When the (010) surface of H-LaBO3 (P21/m) (5.1 Å film) is calculated with HSE06+D3(BJ), the electron affinity is 2.4 eV. When an ultrathin sheet of BiSbSe$_{3}$ (R3m) (layer count 1) is calculated with r2SCAN+rVV10 (remark: doubtful), the electron affinity is 4.9 eV. When a (1 0 0)-oriented surface of In$_{3}$GaTe$_{2}$Se$_{2}$ (C2) (t$_{film}$ = 12.2 Å) is calculated with PBEsol, the electron affinity is 4.6 eV. We ran r2SCAN on a sheet of Hf3ZrSeS7 and found that its electron affinity is 5.1 eV. We ran vdW-DF-C09 on a (0 0 1)-oriented surface of lanthanum yttrium oxide (C2/m) (t$_{film}$ = 11.4 Å) and found that its electron affinity is 1.2 eV. We ran rSCAN on a (1 1 0)-oriented surface of SrCaPCl (P4/mmm) (t$_{film}$ = 12.1 Å) and found that its electron affinity is 2.5 eV. We ran PBE on a (11$\bar{2}$0)-oriented surface of hexagonal indium(III) nitride (t$_{film}$ = 7.1 Å) and found that its electron affinity is 4.8 eV. Experimentally, InN (P63mc) has an electron affinity of 5.8 eV (approximate value). When a sheet of HfPtS2Se2 (Pm) (1 layer) is calculated with optB88-vdW (remark: doubtful), the electron affinity is 5.3 eV. When an ultrathin sheet of W$_{2}$MoS$_{6}$ (Cm) (layer count 1) is calculated with HSE06@PBE, the electron affinity is 3.7 eV. We ran PBEsol on the (100) surface of HfSnS4 (P21) (6.2 Å film) and found that its electron affinity is 5.1 eV. When a (0 1 0)-oriented surface of InGaAlAs$_{3}$ (Imm2) (t$_{film}$ = 8.3 Å) is calculated with PBE0@PBE, the electron affinity is 3.4 eV. We ran PBE on a (0 1 0)-oriented surface of fergusonite yttrium niobate (C2/c) (t$_{film}$ = 5.5 Å) and found that its electron affinity is 3.1 eV. We ran PBEsol on a (0 0 1)-oriented surface of Al$_{2}$SiO$_{5}$ (Cmcm) (t$_{film}$ = 13.6 Å) and found that its electron affinity is 3.1 eV. When a sheet of Sn2S3Se (Pm) (1 layer) is calculated with PBE+D3(BJ) (remark: doubtful), the electron affinity is 5.3 eV. When a (1 1 1)-oriented surface of antifluorite lithium sulphide (t$_{film}$ = 13.2 Å) is calculated with revPBE+D3(BJ), the electron affinity is 0.8 eV. When a (0 1 0)-oriented surface of Y$_{2}$ScGaN$_{4}$ (Cm) (t$_{film}$ = 8.1 Å) is calculated with rev-vdW-DF2, the electron affinity is 3.1 eV. We ran PBE+D3(BJ) on an ultrathin sheet of antimony tribromide (C2/m) (2-layer-thick film) and found that its electron affinity is 4.2 eV. We ran r2SCAN+D3(BJ) on a (1 1 0)-oriented surface of zinc-blende boron phosphide (t$_{film}$ = 6.4 Å) and found that its electron affinity is 5.1 eV. When the (11-20) surface of Mg2SSe (R3m) (4.1 Å film) is calculated with HSE06@PBE, the electron affinity is 3.0 eV. We ran PBE on a (0 1 0)-oriented surface of GaAlO$_{3}$ (Cc) (t$_{film}$ = 11.2 Å) and found that its electron affinity is 3.9 eV. When a (1 0 0)-oriented surface of InGaSTe (Pmn2$_{1}$) (t$_{film}$ = 8.2 Å) is calculated with HSE06@PBE, the electron affinity is 4.8 eV. When a (11$\bar{2}$0)-oriented surface of AlBAsSb (R3m) (t$_{film}$ = 3.9 Å) is calculated with PBE, the electron affinity is 4.0 eV. When the (0001) surface of alpha-quartz SiO2 (P3221) (9.1 Å film) is calculated with RPBE, the electron affinity is 4.4 eV. Measurements on SiO2 (phase not stated) find an electron affinity of 0.9 eV. We ran MS2 on a slab model of the (100) surface of zirconium oxide (thickness of about 8 Å, with substitution of the outermost O by Se) and found that its electron affinity is 4.6 eV. We ran PBE on a (1 0 0)-oriented surface of HfSnO$_{4}$ (C2/m) (t$_{film}$ = 10.5 Å) and found that its electron affinity is 4.3 eV. When an ultrathin sheet of Janus PtSSe (layer count 1) is calculated with LDA (remark: doubtful), the electron affinity is 5.1 eV. We ran HSE06@PBE on a (11$\bar{2}$0)-oriented surface of ordered Ba$_{0.5}$Sr$_{0.5}$F$_{2}$ (R$\bar{3}$m) (t$_{film}$ = 6.4 Å) and found that its electron affinity is 0.8 eV. We ran PBEsol+D3 on a (0 1 0)-oriented surface of ordered Sn$_{0.5}$Si$_{0.5}$O$_{2}$ (P2$_{1}$/c) (t$_{film}$ = 4.6 Å) and found that its electron affinity is 5.8 eV. We ran PBE on an ultrathin sheet of cadmium(II) chloride (R$\bar{3}$m) (3-layer-thick film) and found that its electron affinity is 4.3 eV. We ran LDA on a (1 1 0)-oriented surface of herzenbergite (tin(II) sulfide) (t$_{film}$ = 3.8 Å) and found that its electron affinity is 4.5 eV. Experimentally, SnS (Pnma) has an electron affinity of 3.65 eV (single crystal, 300 K, XPS and IPES). When the (11-20) surface of CdZn2O3 (P3m1) (8.4 Å film) is calculated with PBEsol+D3, the electron affinity is 4.8 eV. When a sheet of ScCl3 is calculated with PBE, the electron affinity is 4.3 eV.